DFT results

Q: What does r2SCAN+U give for Li4Y3VO8 [C2]?
A: The bipolar splitting energy is 0.00 eV.

Q: What does r2SCAN+U give for Ba2VO4 [P21/c]?
A: The bipolar splitting energy is 0.00 eV.

Task: estimate the r2SCAN+U result for Ruddlesden–Popper Sr3V2O7 [I4/mmm].
Answer: bipolar splitting energy 0.00 eV